HfSn2PtS8 [P3m1, trigonal], Br at the S position (Br_S) (site 6 of 8), 1/24 substitution / hybrid DFT (HSE06) (remark: doubtful: it includes the strain energy of another functional's geometry) / substitutional energy: 0.52 eV
anatase (TiO2), Gd at the Ti position (Gd_Ti), 1/10 substitution / DFT-PBEsol / substitutional energy: 2.43 eV